[BLYP] AuRh7 (Fm-3m): ΔEf = 0.12 eV atom⁻¹
[PET-OMat-S (machine-learned potential)] InAl₂Co₅ (Cmmm, orthorhombic): ΔEf = -0.16 eV atom⁻¹
[PET-OMat-S (machine-learned potential)] SiTe₂ (silicon ditelluride) (P6₃/mmc, hexagonal) (remark: doubtful: it includes the strain energy of another functional's geometry): ΔEf = 0.26 eV atom⁻¹
[rSCAN] Ni₄Hf₃Ge₄ (Immm, orthorhombic) (remark: doubtful: it includes the strain energy of another functional's geometry): ΔEf = -0.70 eV atom⁻¹
[AM05] CuCdAlSe3 (Cm): ΔEf = -0.52 eV atom⁻¹
[HSE] GePt₂S₄Se₂ (P3m1, trigonal) (remark: doubtful: it includes the strain energy of another functional's geometry): ΔEf = -0.33 eV atom⁻¹
[N12] GaAl4N5 (Imm2): ΔEf = -1.09 eV atom⁻¹
[WC] MoTi₂Ge₆ (C222, orthorhombic) (remark: doubtful: it includes the strain energy of another functional's geometry): ΔEf = -0.42 eV atom⁻¹
[GGA-PBEsol] GaAu (Pnma, orthorhombic): ΔEf = -0.26 eV atom⁻¹
[mBEEF] Ta₂Se₅ (Pmmn, orthorhombic) (remark: doubtful: it includes the strain energy of another functional's geometry): ΔEf = -0.45 eV atom⁻¹
[HSE] PtCoCaSi₂ (I4̄m2, tetragonal) (remark: doubtful): ΔEf = -0.79 eV atom⁻¹
[RPA@r2SCAN] AsTe (Fm3̄m, cubic): ΔEf = 0.17 eV atom⁻¹